Simulation summary

According to ωB97M-V//ωB97X-D3(BJ), the gas-phase dissociative ionization e⁻ + (CF3)2C=CH2 → CF3CCH2⁺ + CF3 + 2 e⁻ (parent molecule: hexafluoroisobutene) has a thermochemical threshold energy at 0 K of 13.72 eV.